{"compound": "Sr6Zn5Al", "space_group": "Cmmm", "system": "(010) face, 16.2 Å thick", "method": "r2SCAN meta-GGA", "calculated band gap [eV]": 0.00}
{"compound": "CdMg2Zn2O5", "space_group": "C2", "method": "HSE06 hybrid DFT", "calculated band gap [eV]": 2.89}